First-principles data

Task: estimate the HSE06 result for a Ni-on-In substitution in c-diindium trioxide (charge -1, spin 1, on the In site with 6 O at a mean 2.18 Å, about S6 symmetry, nucleus: In with 6 O at 2.11 to 2.25 Å, 3.81 Å from the atom with the most spin, mean of 6 alike) (remark: the isotropic part lacks core polarization).
Answer: isotropic ¹¹⁵In hyperfine coupling a 5.59 MHz and axial ¹¹⁵In hyperfine coupling b (A∥ = a + 2b) 0.59 MHz

Q: What does HSE06 give for Au on Ga's site in InGaZnO4 [P2/m] (Ga and Zn ordered in rows, charge +1, spin 1/2, about Cs symmetry, nucleus: In with 6 O at 2.13 to 2.23 Å, 4.85 Å from the atom with the most spin, mean of 2 alike) (remark: the isotropic part lacks core polarization)?
A: The isotropic ¹¹⁵In hyperfine coupling a is -4.64 MHz and the axial ¹¹⁵In hyperfine coupling b (A∥ = a + 2b) is 0.28 MHz.